Simulation summary

[DFT (PBEsol)] Ga4PN3 (space group #215) (remark: doubtful): shear modulus (Hill average) = 77.01 GPa, Young's modulus (Hill average) = 196.6 GPa, elastic constant C11 = 213.9 GPa, elastic constant C12 = 112.7 GPa, elastic constant C44 = 102.1 GPa, Poisson's ratio (Hill average) = 0.276